- Sr₂GaSbTe₅ [Cmc2₁], 121Sb Mössbauer effect: r2SCAN+rVV10 antimony isomer shift referenced to InSb -6.56 mm/s, Sb Mössbauer quadrupole coupling constant e²qQ 2.81 mm/s, EFG tensor eigenvalue Vzz for Sb -6.40 ×10²¹ V/m², EFG asymmetry parameter η at the Sb site 0.17
- RbCuTiS3 [P21/m]: r2SCAN shifted to the HSE06 gap real part of the refractive index at 589 nm with the electric field 26° off the a axis 2.66, refractive index along the b axis at 589 nm 3.40, index of refraction at 589 nm for light polarized 50° from the c-axis 3.91